First-principles data

Formula	Symmetry	Case	Theory	Remark	Result
3C-SiC	-	Co_i diffusion, 1+ charge state, unpaired electrons: 2	RPA+ on HSE06's orbitals	this method missed its lab check	E_m (3D) 2.27 eV
hafnium zirconium silicide (HfZr2Si2)	P4/mbm	(100) facet, half a layer of Hf termination above Si	DFT (r2SCAN)	-	γ_surf 2.2 J m-2
monoclinic ZrO2	P21/c	gallium–nitrogen defect pair (Ga_Zr–N_O)	PBE0	-	association energy for Ga_Zr[-] + N_O[5+] ⇌ (Ga_Zr–N_O)[4+] (positive = bound) 2.67 eV; association energy for Ga_Zr[-] + N_O[4+] ⇌ (Ga_Zr–N_O)[3+] (positive = bound) 2.64 eV; association energy for Ga_Zr[-] + N_O[-] ⇌ (Ga_Zr–N_O)[2-] (positive = bound) -0.04 eV
NaCa2IO6	P21/c	lithium incorporated on the calcium sublattice (Li_Ca), in equilibrium with the competing phases the host would decompose into	r²SCAN with HSE06 band edges	further charges may be stable	defect formation energy of the +1 charge state for E_F at the valence band edge 2.79 eV; defect formation energy of the 0 charge state for E_F at the valence band edge 1.97 eV; defect formation energy of the -1 charge state for E_F at the valence band edge 3.58 eV
zirconium germanide (ZrGe)	Pnma	germanium vacancy diffusion, path: the easiest	r²SCAN on a learned potential's paths	-	activation barrier for hopping 0.89 eV
TlSbP2S6	P21	selenium incorporated on the sulfur sublattice (Se_S), site 2a: 0.17 0.41 0.52	r²SCAN+rVV10 with HSE06 band edges	further charges may be stable	number of singly occupied orbitals in the +1 charge state 1; number of singly occupied orbitals in the 0 charge state 0.00
zirconium palladium copper silicide (ZrPdCuSi2)	I-4m2	gallium dissolved at low concentration	DFT (r2SCAN)	it replaces Si	dissolution enthalpy under solute-saturated conditions 0.34 eV; volume change 2.7 Å³ per solute atom
Au2Al intermetallic	Pnma	(013) facet, AuAl termination above Au	DFT (r2SCAN)	-	Δz of surface Al (positive away from the slab center) -0.08 Å; Δz of surface Au (positive away from the slab center) 0.07 Å
rutile SnO2	P42/mnm	vacancy–hydrogen defect pair (V_Sn–H_i)	hybrid DFT (HSE06)	v_Sn–H_i(+1) can rearrange into a lower defect; the host may rearrange around v_Sn–H_i(+1); v_Sn–H_i can rearrange into a lower defect; v_Sn(0) can rearrange into a lower defect; the host may rearrange around v_Sn(0); v_Sn can rearrange into a lower defect	association energy for V_Sn[0] + H_i[+] ⇌ (V_Sn–H_i)[+] (positive = bound) 1.76 eV
terbium copper tin sulfide (Tb3CuSnS7)	P63	antimony incorporated on the tin sublattice (Sb_Sn)	hybrid DFT (HSE06)	4f levels left out	(+/0) CTL above the VBM 1.36 eV; (+/0) CTL below the CBM 1.20 eV; (0/-) CTL above the VBM 1.39 eV; (0/-) CTL below the CBM 1.17 eV
thulium nickel phosphide (TmNi2P2)	I4/mmm	Ni–Tm antisite pair, charge: 0	DFT (r2SCAN)	ends as another defect, in which an exchanged atom lies far from the site that it was given	formation energy of a pair of neighbouring anti-site defects 6.23 eV
Ge	-	arsenic–fluorine defect pair (As_Ge–F_i)	hybrid DFT (HSE06)	-	net spin moment at charge 0 0 μB
hexagonal FeGe(0001) surface	-	half a layer of Ge termination above Fe3Ge	DFT (r2SCAN)	-	WF 5.0 eV
SrZr0.125Hf0.875O3	Pnma	random alloy	DFT (r2SCAN)	-	E_mix 0.1 meV atom⁻¹; regular-solution coefficient of the mixing energy 0.005 eV per shared site; ρ 7.36 g/cm3; V/V_Vegard − 1 0.0 %
orthorhombic Sc2Mo3O12	-	carbon incorporated on the oxygen sublattice (C_O), 8d site (0.17, 0.36, 0.2)	r²SCAN with HSE06 band edges	further charges may be stable	number of singly occupied orbitals in the +4 charge state 0.00; number of singly occupied orbitals in the +3 charge state 1; number of singly occupied orbitals in the +2 charge state 0.00; number of singly occupied orbitals in the +1 charge state 1; number of singly occupied orbitals in the 0 charge state 0.00; number of singly occupied orbitals in the -1 charge state 1
2H-WSe2	P63/mmc	lithium in an interstitial position (Li_i)	hybrid DFT (HSE06)	-	(+/0) CTL above the VBM 1.46 eV; (+/0) CTL below the CBM 0.06 eV
Be(H2PO2)2	P41212	hydrogen vacancy (V_H), 8b site (0.01, 0.16, 0.19), in equilibrium with the compound's decomposition products	r²SCAN+rVV10 with HSE06 band edges	-	formation energy ΔE_f with the Fermi level at the center of the bandgap 1.65 eV
cubic BaTiO3	Pm-3m	(100) surface, ending in TiO2 over BaO, from the bulk band edges	DFT (r2SCAN)	-	valence band maximum below the vacuum level 7.0 eV
Zn4P6ON12	I-43m	neutral nitrogen vacancy (V_N), N-rich growth conditions	DFT (r2SCAN)	-	unrelaxed defect formation energy 4.22 eV; ΔM_net 1 μB
YAsP4	P21/m	(100) surface, ending in Y over As, from the bulk band edges	hybrid DFT (HSE06)	-	electron affinity (EA) 4.5 eV
monoclinic HfO2	-	nitrogen–yttrium defect pair (N_O–Y_Hf)	hybrid DFT (HSE06)	the host may rearrange around N_O–Y_Hf(+2); the host may rearrange around N_O–Y_Hf(+1)	(2+/+) CTL above the VBM 1.66 eV; (2+/+) CTL below the CBM 4.03 eV
cadmium zinc selenide (CdZn3Se4)	P-4m2	(114) facet, CdZn3Se4 termination above CdZn3Se4, from the bulk band edges	hybrid DFT (HSE06)	-	electron affinity (EA) 4.1 eV
gamma-Ca2SiO4	Pnma	interstitial silicon (Si_i)	r²SCAN with HSE06 band edges	further charges may be stable	(4+/2+) CTL above the VBM 2.83 eV; (4+/2+) CTL below the CBM 3.10 eV; (2+/+) CTL above the VBM 3.45 eV; (2+/+) CTL below the CBM 2.48 eV; (+/0) CTL above the VBM 4.71 eV; (+/0) CTL below the CBM 1.22 eV
C18H20CuN4O6(1-11) surface	P-1	H termination above OH4	r²SCAN+rVV10	-	Δz of surface H (positive away from the slab center) 0.53 Å